DFT results

r²SCAN on a learned potential's paths gives Si migration by the vacancy mechanism in FeB-type TiSi in Pnma (path: the easiest) a migration barrier of 0.74 eV.
r²SCAN with HSE06 band edges gives antisite Be on the Al sublattice in lanthanum beryllium aluminum sulfide (La3BeAlS7) in P63 a (1+/0) charge transition level above the VBM of 0.12 eV, a (1+/0) charge transition level below the CBM of 2.89 eV, a (0/1−) charge transition level above the VBM of 0.25 eV and a (0/1−) charge transition level below the CBM of 2.76 eV.
r2SCAN predicts that a (10-10)-oriented surface of SiC in P63mc (terminated by SiC (out of Si5C5) over Si4C4 (out of Si5C5) and Si6C6) has an outward shift δz of outer Si atoms with respect to mid-slab of -0.20 Å and an outward shift δz of outer C atoms with respect to mid-slab of -0.16 Å.
r²SCAN with HSE06 band edges predicts that Mg on Y's site in YScO3 in Ibca (site 8e at 0 0.25 0.04) (remark: further charges may be stable) has a number of unpaired spins in charge state +1 of 0.00, a number of unpaired spins in charge state 0 of 1 and a number of unpaired spins in charge state -1 of 0.00.
HSE06 predicts that a La-for-Zr substitution complexed with a Mg-for-Hf substitution in hafnium zirconium oxide (HfZrO4) in Pc (an ordered alloy) (remark: the host may rearrange around La_Zr–Mg_Hf(-1); the host may rearrange around Mg_Hf(0)) has an association energy (positive means attraction) for La_{Zr}¹⁻ + Mg_{Hf}⁰ → (La_{Zr}–Mg_{Hf})¹⁻ of 1.04 eV.
r²SCAN+rVV10 with HSE06 band edges predicts that a Mg vacancy defect in MgCaSrSbAs in Cmc21 has a (4+/3+) charge transition level above the VBM of 0.00 eV, a (4+/3+) charge transition level below the CBM of 1.56 eV, a (1−/2−) charge transition level above the VBM of 0.21 eV and a (1−/2−) charge transition level below the CBM of 1.35 eV.
r²SCAN with HSE06 band edges predicts that an As-for-Cr substitution in zircon-type CrCaO4 (remark: further charges may be stable) has a (0/1−) charge transition level above the VBM of 1.88 eV and a (0/1−) charge transition level below the CBM of 1.81 eV.
r²SCAN with HSE06 band edges predicts that S on Zn's site in Zn2TeS in Cm (site 2a at 0.23 0 0.75) has a number of unpaired spins in charge state +1 of 1, a number of unpaired spins in charge state 0 of 0.00, a number of unpaired spins in charge state -1 of 1 and a number of unpaired spins in charge state -2 of 0.00.
HSE06 predicts that a (001)-oriented surface of y-Y2Si2O7 (terminated by 2 O over Si, from the bulk band edges) has an E_vac − E_VBM of 9.25 eV.
r²SCAN+rVV10 gives a (010)-oriented surface of potassium sulfide (K2S3) in Cmc21 (terminated by K over K and 2 S) an outward shift δz of outer K atoms with respect to mid-slab of -0.19 Å.
r²SCAN+rVV10 with HSE06 band edges gives a H interstitial in beta-GaS in P63/mmc a (1+/1−) charge transition level above the VBM of 1.17 eV and a (1+/1−) charge transition level below the CBM of 1.23 eV.
r²SCAN with HSE06 band edges gives interstitial F in strontium magnesium fluoride (SrMgF4) in Cmc21 an E_ZPL (electron capture, initial charge 0) of 6.67 eV, a relaxation energy for electron capture in charge state 0 of 2.58 eV, a mean energy of the phonons coupled to electron capture by a center of charge 0 of 55 meV, a lower bound on the electron–phonon coupling strength (Huang–Rhys S) for electron capture at defect charge 0 of 46.7, a classical barrier height Eb for radiationless electron capture at defect charge 0 of 1.62 eV and a peak photon energy emitted if electron capture by the 0 charge state is radiative of 4.09 eV.
r2SCAN gives a (10-11)-oriented surface of rubidium ytterbium oxide (RbYbO2) in R-3m (terminated by a half layer of Rb over O) a mean in-plane tensile surface stress of 0.5 N/m.
DD-RSH-CAM gives interstitial Li in LiScO2 in I41/amd (remark: further charges may be stable) a (1+/0) charge transition level above the VBM of 7.06 eV and a (1+/0) charge transition level below the CBM of 0.40 eV.
r²SCAN with HSE06 band edges predicts that antisite Ca on the K sublattice in KCa4B3O9 in Ama2 has a number of unpaired spins in charge state +1 of 0.00 and a number of unpaired spins in charge state 0 of 1.
HSE06 gives a (101)-oriented surface of calcium magnesium germanide (CaMgGe) in Pnma (terminated by CaGe over Ca, from the bulk band edges) an E_vac − E_VBM of 2.91 eV.
r²SCAN+rVV10 gives a (20-1)-oriented surface of chromium tantalum selenide (CrTa2Se6) in C2/m (terminated by 3 Se over CrTa2) a surface energy γ of 0.17 J m⁻².
HSE06 predicts that an O vacancy defect in calcium zinc oxide (Ca5ZnO6) in C2/m (site 8j at 0.24 0.34 0.75) has a (2+/1+) charge transition level above the VBM of 2.86 eV, a (2+/1+) charge transition level below the CBM of 2.28 eV, a (1+/0) charge transition level above the VBM of 3.38 eV and a (1+/0) charge transition level below the CBM of 1.77 eV.
HSE06 gives a (010)-oriented surface of mercury zinc telluride (HgZn3Te4) in Pmn21 (terminated by HgZnTe over Te, from the bulk band edges) an electron affinity (EA) of 3.85 eV.
r²SCAN+rVV10 with HSE06 band edges gives a vanadium-for-La substitution in La2GeI2 in R-3m (remark: further charges may be stable) a ZPL energy for hole capture by the 0 charge state of 0.36 eV, a relaxation energy for hole capture in charge state 0 of 0.21 eV, an average phonon energy for hole capture in charge state 0 of 17 meV, a lower-bound Huang-Rhys factor for capture of a hole by the defect with charge 0 of 12.6 and a classical nonradiative hole-trapping barrier (defect charge 0 before capture) of 0.02 eV.
DD-RSH-CAM gives B on N's site in β-Si3N4 in P63/m (site 2c at 1/3 2/3 0.25) a ZPL energy for hole capture by the -1 charge state of 4.39 eV, a relaxation energy for hole capture in charge state -1 of 1.00 eV, an average phonon energy for hole capture in charge state -1 of 75 meV, a lower-bound Huang-Rhys factor for capture of a hole by the defect with charge -1 of 13.4, a classical nonradiative hole-trapping barrier (defect charge -1 before capture) of 2.89 eV and a peak photon energy emitted if hole capture by the -1 charge state is radiative of 3.39 eV.
r²SCAN with HSE06 band edges predicts that Sc on Cu's site in SrCuScS3 in Cmcm (in the growth that favours it most) (remark: further charges may be stable) has a charge-state +2 formation energy (EF at the VB maximum) of 0.10 eV.
r²SCAN with HSE06 band edges gives a Pr-for-Ba substitution in BaGeSi3O9 in P-6c2 (remark: 4f levels left out) a (1+/0) charge transition level above the VBM of 4.75 eV, a (1+/0) charge transition level below the CBM of 1.25 eV, a (0/1−) charge transition level above the VBM of 5.06 eV and a (0/1−) charge transition level below the CBM of 0.93 eV.
r²SCAN with HSE06 band edges gives a Mg vacancy defect in magnesium platinum oxide (Mg2Pt3O8) in C2/m (in equilibrium with the phases into which the crystal would decompose) (remark: further charges may be stable) a charge-state -1 formation energy (EF at the VB maximum) of 2.87 eV and a charge-state -2 formation energy (EF at the VB maximum) of 4.47 eV.